Computed values

formula; space group; method; calculated band gap [eV]; experiment
CsLiHg2S3; #25; HSE06; 1.83; -
Sc2RuB6; #191; PBE; 0.00; -
K2ICl2; I4/m; HSE06; 1.24; -
Mg2TaWN5; #8; HSE06; 1.78; -
Cs2NiAs2; Cmcm; r²SCANh; 1.39; -
Na3CuF4; #8; HSE06; 3.15; -
NO2I; #100; HSE06; 2.24; -
Tl3PS4; P63; r2SCAN; 2.30; Tl3PS4 (Pnma): band gap = 2.2 eV (from P K emission and absorption edges, error 0.3 eV, X-ray emission and absorption)